Computed values

[HSE06 ΔSCF on r2SCAN+rVV10 geometries] hydroxylated monoclinic ZrO2(-111) surface (4.5 bridging OH/nm²), C atom (bonded to 3 H and C) of intact adsorbed EtCOOH, 0.75 nm⁻² coverage (remark: not checked against measurements; at best metastable, as a reacted form is lower; a bond of the surface opens): C 1s binding energy shift referenced to gas-phase C2H5COOH (C bonded to 3 H and C) = -1.01 eV
[r2SCAN] a-InGaO (In:Ga = 3:1), O atom (bonded to 4 In; to 3 In without the defect; 2.83 Å from the defect) at an O vacancy (charge 0; the missing O was bonded to 3 In and 1 Ga; nearest metals In at 1.5 Å, In at 2.4 Å, Ga at 2.5 Å, In at 2.6 Å and In at 2.8 Å) (remark: such values missed their lab check; a learned potential made the glass; it may ionize in a larger cell; includes a lasting rearrangement of the glass): C_Q (e²qQ/h) of ¹⁷O = 2.44 MHz, EFG tensor asymmetry = 0.67
[r2SCAN] rearranged form of amorphous Al2O3 with OH, then modified (added HF: 7.2 per nm²), recoil ejection of AlF2 from the surface, kick along the outward normal to the group AlF2 as a whole, which has 1 Al-O and 2 Al-F bonds to the surface and whose Al lies 1.99 Å below the highest atom, 1.11 nm² cell at 0 K (remark: a learned potential made the glass): mean partial charge from Bader analysis on the oxygen attached to it before momentum transfer = -1.64 e
[harmonic transition-state theory on rev-vdW-DF2] the reaction Al(CH3)2Cl* → Al(CH3)2* + Cl* on Al/Co-terminated CoAl(110) precovered with 14.3 Al per nm², 0.91 nm² cell (remark: this method missed its lab check on clean surfaces' barriers; an adsorbed state may be short-lived; further bonds break past the saddle): log10 kb (s⁻¹ per site, unit coverages) at 300 °C = 11.3
[ωB97X-D3(BJ)] the product complex of the gas-phase abstraction Si(CH3)3(N(CH3)2) + F → Si(CH2)(CH3)2(N(CH3)2) + HF, doublet: S − S(separated reactants) at 298 K and 1 bar = -111.0 J/(mol K), total Hirshfeld charge of the reactant 1 fragment = 0.30 e, net spin population (α − β) on the first reactant moiety = 1.00
[ωB97M-V//ωB97X-D3(BJ)] the gas-phase dissociation YEt2(OH)⁺ (rearranged) → YEt(OH) + C2H5⁺ (remark: not checked against measurements): reaction energy for dissociation at 0 K = 3.71 eV
[HSE06] H_i in a-InGaSnZnO (In:Ga:Sn:Zn = 2:1:1:2), average for 3 sites where 1 In and 1 Ga surround the hydroxyl oxygen, Fermi energy at the conduction band edge, chemical potential set by ½H2 (remark: a learned potential made the glass; not checked against measurements): defect formation energy, q = +1 = -0.72 eV
[HISS] interstitial-type O defect near the boundary of non-crystalline Al2O3 on non-crystalline InGaZnO4, site in a-InGaZnO4 at 4.4 Å from interface no. 1, bound to 2 O in the +2 state and to 2 Ga plus 1 Zn in the -2 state, Fermi energy at the a-InGaZnO4 valence band edge, vs. O2 molecules (remark: one site in one model; the defect moves or rebonds away from this site; not checked against measurements): formation energy (q = 0) = 0.56 eV
[optB88-vdW//rev-vdW-DF2] the reaction Sc(Me-amd)3(g) + SiH4(g) → ScSi(s) + 3 C2H2(g) + 6 HCN(g) + 19/2 H2(g), Me-amd: N,N'-dimethylacetamidinate (remark: this method missed its lab check, putting depositions too far uphill): ZPE-uncorrected reaction energy (electronic energies only) = 20.57 eV, Gibbs free energy change at 200 °C for gaseous reactants and products each at 1 bar = 7.24 eV, Gibbs free energy change at 300 °C for gaseous reactants and products each at 1 bar = 4.95 eV, Gibbs free energy change at 400 °C for gaseous reactants and products each at 1 bar = 2.65 eV
[r2SCAN] NbP in I4_1md, #109, substrate-free layer, 0.66 nm thick, parallel to the (112) plane, 6-atomic-layer slab with inequivalent surfaces, ordered O overlayer adsorbed on the Nb-terminated top at a coverage of 3.4 atoms nm⁻², current in the [1-10] direction at 300 K (remark: not checked against measurements): width-normalized ballistic conductance at ΔEF = -0.2 eV = 1.56 G₀/nm, width-normalized ballistic conductance at ΔEF = -0.1 eV = 1.70 G₀/nm, width-normalized ballistic conductance at ΔEF = +0.1 eV = 1.90 G₀/nm, width-normalized ballistic conductance at ΔEF = +0.2 eV = 2.44 G₀/nm
[PBEsol on HSE06 geometries] cubic Y2O3, nearest-neighbor Si(Y)–V(O) pair, charge +2, spin 1/2, on the Y site with 6 O at a mean 2.28 Å, about C1 symmetry, nucleus: O with 4 Y at 2.20 to 2.36 Å, 6.06 Å from the atom with the most spin: ¹⁷O Fermi contact term = -12.2 MHz, anisotropic part b of the ¹⁷O hyperfine interaction (A∥ = a_iso + 2b) = -1.36 MHz, quadrupolar coupling constant χ of oxygen-17 = -0.72 MHz, Voronoi spin population of the atom = 0.011 electrons
[rev-vdW-DF2] CCHCHCHC adsorbed on Al/Cu-terminated θ-CuAl2(101): net Bader charge of the adsorbate = -3.62 e, ΔΦ upon adsorption (1 adsorbate per 1.41 nm²) = -0.29 eV, wavenumber of the stiffest harmonic adsorbate mode = 3028 cm⁻¹
[HSE06] Nb3B4 in Immm, #71 (remark: not checked against measurements): ρ₀λ product along a (constant mean free path approximation) = 8.86 ×10⁻¹⁶ Ω m², (ρ₀λ)_b, constant mean free path = 11.1 ×10⁻¹⁶ Ω m², ρ₀λ product along c (constant mean free path approximation) = 12.8 ×10⁻¹⁶ Ω m², ρλ averaged over directions at constant λ = 10.7 ×10⁻¹⁶ Ω m²
[HSE06 on r2SCAN geometries] a-GaZnO (Ga:Zn = 5:1), Ga atom (with a share of the trapped electrons; neighbours O at 1.86, 1.93 and 1.93 Å; nearest metal Ga at 2.46 Å; 1.7 Å from the defect) at an O vacancy with one H 2.1 Å away (charge -1; as H on metal; the missing O was bonded to 3 Ga; the metals nearest to the vacant site are Ga at 1.5 Å, Ga at 1.7 Å, Ga at 2.5 Å, Ga at 3.5 Å and Zn at 3.5 Å) (remark: such values missed their lab check; a learned potential made the glass; metals trap two of the electrons): ⁷¹Ga quadrupolar coupling constant C_Q = -26.8 MHz, EFG tensor asymmetry = 0.39
[DD-PBE0 on HSE06 geometries] 4H-SiC in P63mc, B on Si's site next to vanadium (V, which isn't a vacancy) on Si's site, 4H polytype, charge -1, spin 1/2, on the hexagonal site of Si and the quasi-cubic site of Si, about C1 symmetry, nucleus: V with 4 C at 1.95 to 2.02 Å, part of the defect and with the most spin: Voronoi spin population of the atom = 0.984 electrons
[r2SCAN+rVV10] H-terminated Si(110) (one H per surface Si atom), etch step (*Si)(*SiH)SiI2 + HI(g) → (*Si)SiI3 + *SiH2 (HI breaking the Si-Si chain bond; once the site has reacted with 1 HI), in-plane cell area of 1.25 nm²: ZPE correction to E_ads (before reaction) = 0.02 eV
[r2SCAN with semicore states] a-GaZnO (Ga:Zn = 1:2), Zn atom (bonded to 4 O at 1.91 to 2.11 Å), quenched structure 4, no defects (remark: such values missed their lab check; a learned potential made the glass): ⁶⁷Zn C_Q = 25.0 MHz
[transition-state theory with Eckart tunneling on CCSD(T)//ωB97X-D3(BJ)] vapor-phase conversion of IrCl3 into Ir(SiH3)2Cl3 via Si2H6 oxidative addition (remark: the same calculation in ωB97M-V missed its lab check on rates; in ωB97M-V at 300 °C it's limited by collisions, so only an upper bound; needs a change of spin, so may be far slower; overstated, as the saddle lies below the reactants; may be far slower at low pressure; strong spin-orbit coupling is left out; its basis overbinds saddles with such heavy atoms, so the barrier is probably too low): log10 k (k in cm³ molecule⁻¹ s⁻¹, 100 °C, triplet path, high-pressure limit) = -9.5, log10 k (k in cm³ molecule⁻¹ s⁻¹, 200 °C, triplet path, high-pressure limit) = -9.5, log10 k (k in cm³ molecule⁻¹ s⁻¹, 300 °C, triplet path, high-pressure limit) = -9.4, log10 k (k in cm³ molecule⁻¹ s⁻¹, 400 °C, triplet path, high-pressure limit) = -9.4
[transition-state theory with Eckart tunneling on r2SCAN-D4//ωB97X-D3(BJ)] protolytic elimination of CH4 from AlH(CH3)(NH2) + NH3 to form AlH(NH2)2 in the gas phase (remark: the same calculation in ωB97M-V missed its lab check on rates): log₁₀ of the second-order rate constant (cm³ molecule⁻¹ s⁻¹) in the infinite-pressure limit at 100 °C = -15.8, log₁₀ of the second-order rate constant (cm³ molecule⁻¹ s⁻¹) in the infinite-pressure limit at 200 °C = -15.3, log₁₀ of the second-order rate constant (cm³ molecule⁻¹ s⁻¹) in the infinite-pressure limit at 300 °C = -14.9, log₁₀ of the second-order rate constant (cm³ molecule⁻¹ s⁻¹) in the infinite-pressure limit at 400 °C = -14.5
[r2SCAN+rVV10] Be/Sn co-substituted GaN in the layered hexagonal phase, kept flat, with cation-site fractions of 8.33% and 8.33%, respectively, unstressed, disorder represented by a single Ga40Be4Sn4N48 quasirandom cell (remark: not checked against measurements): a-axis length = 3.285 Å, c-axis length = 4.801 Å
[r2SCAN] interstitial Ni in amorphous In2O3, charge -1 e, most stable site in each amorphous cell, cell-averaged (remark: a learned potential made the glass; charge or spin leaves the guest in some cells): net atomic charge of Ni from Bader analysis = 0.67 e, net magnetic moment (spin) = 1 Bohr magnetons
[rev-vdW-DF2//r2SCAN+rVV10] ScF3(100) at its fivefold site, ligand transfer F* + GaCl3 → Cl* + GaFCl2, which hands Cl to a top Sc atom (originally bonded to 5 F), 1.62 nm² cell (remark: not checked against measurements): E_ads before reaction (negative = bound) = -1.65 eV, ΔE_rxn (separated reactants → separated products) = 0.47 eV
[ωB97M-V//ωB97X-D3(BJ)] gaseous La(NHMe)3, name: tris(methylamido)lanthanum (remark: not checked against measurements): vertical ionization potential = 7.65 eV, adiabatic ionization energy (rearranged cation) = 6.93 eV, adiabatic electron affinity = 0.07 eV, negative-ion vertical detachment energy = 0.21 eV
[r2SCAN on HSE06 geometries] antiferrodistortive SrTiO3, Mn(Ti) defect, charge 0, spin 3/2, about C1 symmetry, nucleus: O with 1 Mn at 1.88 Å, 1 Ti at 2.04 Å and 3 Sr at 2.65 to 2.78 Å, 1.88 Å from the atom with the most spin (remark: some of the distortion may be the host's own; its structure isn't quite that of the measured centre): quadrupolar coupling constant χ of oxygen-17 = -4.65 MHz, Voronoi spin population of the atom = 0.042 electrons